Computed values

1. indium gallium selenide (InGaSe3) [P61]: r2SCAN+rVV10 total magnetic moment per atom 0.00 μB per atom
2. manganese rhodium sulfide (Mn2Rh2S5) [C2/m]: r2SCAN+rVV10 (remark: the magnetic order is undecided) total magnetic moment per atom 0.00 μB per atom